At the HSE06 on r2SCAN geometries level, a Ga atom (bonded to 4 O at 1.80 to 1.85 Å) (the lower in coupling of 2 such) in amorphous Ga2O3 (defect-free, quenched sample 6) (remark: such values missed their lab check; a learned potential made the glass) shows a gallium-71 quadrupolar coupling C_Q of -12.7 MHz.
At the HSE06 on r2SCAN geometries level, a Ga atom (bonded to 4 O at 1.81 to 1.91 Å) (the lower in coupling of 2 such) in amorphous indium-gallium oxide (1:2 In:Ga) (defect-free, quenched sample 4) (remark: such values missed their lab check; a learned potential made the glass) shows a gallium-71 quadrupolar coupling C_Q of -19.0 MHz.
At the LAK on r2SCAN geometries level, a Ga atom (bonded to 5 O; 3.52 Å from the defect) at interstitial H (charge +1; as a hydroxyl; nearest metals Ga at 2.2 Å, Zn at 2.4 Å, Ga at 2.7 Å, In at 2.8 Å and In at 2.9 Å) in amorphous In-Ga-Zn oxide (In:Ga:Zn = 1:4:1) (remark: such values missed their lab check; a learned potential made the glass) shows a gallium-71 quadrupolar coupling C_Q of -11.5 MHz.
According to LAK on r2SCAN geometries, a Ga atom (with a share of the trapped electrons; neighbours O at 1.92, 1.92 and 2.07 Å; nearest metal Zn at 2.36 Å; 3.43 Å from the defect) at interstitial H (charge -1; as a hydroxyl; nearest metals Ga at 2.4 Å, Zn at 2.5 Å, Zn at 2.5 Å, Ga at 2.8 Å and Ga at 3.0 Å) in amorphous gallium-zinc oxide (1:1 Ga:Zn) (remark: such values missed their lab check; a learned potential made the glass; metals trap two of the electrons) has a gallium-71 quadrupolar coupling C_Q of -26.8 MHz and an electric-field-gradient (EFG) asymmetry η of 0.80.
At the r²SCAN level, a Ga atom (bonded to 4 O; 3.87 Å from the defect) at an O vacancy (charge 0; the missing O was bonded to 3 Ga; nearest metals Ga at 1.4 Å, Ga at 1.6 Å, Ga at 2.0 Å, Zn at 3.4 Å and Ga at 3.5 Å) in amorphous gallium-zinc oxide (2:1 Ga:Zn) (remark: such values missed their lab check; a learned potential made the glass) shows a gallium-71 quadrupolar coupling C_Q of 19.7 MHz and an electric-field-gradient (EFG) asymmetry η of 0.36.
At the HSE06 on r2SCAN geometries level, a Ga atom (bonded to 5 O; 2.87 Å from the defect) at interstitial H (charge +1; as a hydroxyl; nearest metals Ga at 2.5 Å, In at 2.6 Å, Ga at 2.7 Å, In at 2.9 Å and Ga at 2.9 Å) in a-In–Ga–Zn–O with cation ratio In:Ga:Zn = 2:3:1 (remark: such values missed their lab check; a learned potential made the glass) shows a gallium-71 quadrupolar coupling C_Q of -18.1 MHz.
According to r²SCAN, a Ga atom (bonded to 5 O at 1.92 to 1.97 Å) in amorphous Ga-Zn oxide (Ga:Zn = 5:1) (defect-free, quenched sample 3) (remark: such values missed their lab check; a learned potential made the glass) has a gallium-71 quadrupolar coupling C_Q of 13.8 MHz and an electric-field-gradient (EFG) asymmetry η of 0.57.
According to LAK on r2SCAN geometries, a Ga atom (bonded to 5 O; 3.53 Å from the defect) at an O vacancy holding two H (charge +2; as one H on metal and a hydroxyl; the missing O was bonded to 1 Ga and 3 Zn; nearest metals Zn at 1.8 Å, Zn at 1.9 Å, Ga at 2.2 Å, Zn at 2.9 Å and Ga at 3.3 Å) in a-In–Ga–Zn–O with cation ratio In:Ga:Zn = 1:3:2 (remark: such values missed their lab check; a learned potential made the glass) has a gallium-71 quadrupolar coupling C_Q of 15.8 MHz.
According to r²SCAN, a Ga atom (bonded to 4 O; 3.45 Å from the defect) at interstitial H (charge +1; as a hydroxyl; nearest metals Zn at 2.3 Å, Zn at 2.4 Å, Zn at 2.8 Å, Zn at 2.9 Å and In at 2.9 Å) in a-In–Ga–Zn–O with cation ratio In:Ga:Zn = 1:3:6 (remark: such values missed their lab check; a learned potential made the glass; the sign means little, as η is near 1) has a gallium-71 quadrupolar coupling C_Q of 19.4 MHz and an electric-field-gradient (EFG) asymmetry η of 0.99.
At the HSE06 on r2SCAN geometries level, a Ga atom (bonded to 4 O; 3.24 Å from the defect) at an O vacancy holding two H (charge 0; as two H on metals; the missing O was bonded to 1 In, 1 Ga and 1 Zn; nearest metals Zn at 1.8 Å, Ga at 2.1 Å, In at 2.6 Å, Ga at 3.1 Å and Ga at 3.2 Å) in a-In–Ga–Zn–O with cation ratio In:Ga:Zn = 1:2:1 (remark: such values missed their lab check; a learned potential made the glass) shows a gallium-71 quadrupolar coupling C_Q of -8.9 MHz.
At the r²SCAN level, a Ga atom (bonded to 5 O; 3.90 Å from the defect) at an O vacancy with one H 2.7 Å away (charge -1; as H on metal; the missing O was bonded to 3 In; the metals nearest to the vacant site are Ga at 1.6 Å, In at 2.1 Å, In at 2.1 Å, In at 2.2 Å and In at 3.9 Å) in a-In–Ga–Zn–O with cation ratio In:Ga:Zn = 10:1:1 (remark: such values missed their lab check; a learned potential made the glass; it may ionize in a larger cell; metals trap two of the electrons, and in HSE06 such forms are almost never as stable as charge +1) shows a gallium-71 quadrupolar coupling C_Q of -22.8 MHz and an electric-field-gradient (EFG) asymmetry η of 0.71.
At the LAK on r2SCAN geometries level, a Ga atom (bonded to 4 O and 1 H; to 4 O without the defect; 1.72 Å from the defect) at interstitial H (charge -1; as H on metal; nearest metals Zn at 1.7 Å, Ga at 1.7 Å, Ga at 2.7 Å, Zn at 2.8 Å and Zn at 3.1 Å) in amorphous gallium-zinc oxide (1:2 Ga:Zn) (remark: such values missed their lab check; a learned potential made the glass; usually not the lowest form at this charge) shows a gallium-71 quadrupolar coupling C_Q of 9.4 MHz.